First-principles data

Within RPBE//r²SCAN+rVV10, the reaction O-H* + O-BCl2* → (O)2BCl* + HCl (later ligand exchange; following O-H* + BCl3 → O-BCl2* + HCl; the grafted B is bonded to one O and one OH of the surface) on a-SiO2 with 4.1 OH/nm² (1.45 nm² surface cell) (remark: r2SCAN+rVV10 missed its lab check on barriers; one patch of a glass that a learned potential made) is found to have an activation energy barrier (Ea) of 0.57 eV and a ΔE‡_rev (adsorbed products) of 1.01 eV.

The etch step (*Ge)2(*SiH)SiH + H2O2(g) → (*Ge)2SiH(OH) + *SiH(OH) (H2O2 breaking the Si-Si dimer bond; Ge in place of two of the site's Si neighbours) on Si(100)-(2×1), with one H on each dimer atom (1.18 nm² cell) was studied in RPBE//r²SCAN+rVV10 (remark: r2SCAN+rVV10 missed its lab check on barriers; a higher saddle may lie on the way; a lower path may exist; its electronic state is in doubt; other bonds change too; the etchant has already bound at the start; the saddle may be that of another motion), where its forward barrier measured from an intermediate equals 1.74 eV and its energy of the TS referenced to the separated reactants equals 1.01 eV.

Within HSE06-D3(BJ)//r²SCAN+rVV10 with a ωB97M-V cluster correction, the reaction SiH2Cl* + H* → SiH2* + HCl(g) (elimination from an adsorbed fragment; the group's Cl leaves with the other site's H) at two bonded surface atoms (Ge-SiH2Cl and Ge-H) on otherwise hydrogen-terminated Si(110) surface (1.25 nm² surface cell) (remark: not checked against measurements; no saddle was found; the path's product lies well above the lowest) is found to have an activation energy barrier (Ea) of 3.07 eV.